DFT results

1. Pt₅S₄Se₆ (P3m1): PET-MAD-S 1.6+D3(BJ) (machine-learned potential) bulk modulus 48 GPa
2. Y5AgIn4 (P4/mmm): PET-MAD-S 1.6 (machine-learned potential) volume 26 Å³/atom
3. Mg₂CdSe₃ (Cc), (010) face, 6.3 Å thick layer: DFT-HSE06 ionization energy 6.5 eV
4. Hg₂STe (I4̄2d): N12-SX calculated band gap 0.0 eV